Formula  Symmetry  Method  Phonon energy below which half of the resistivity at 77 K lies [meV]
rhombohedral Hf2 P1 Se2  R-3m  r²SCAN  9.8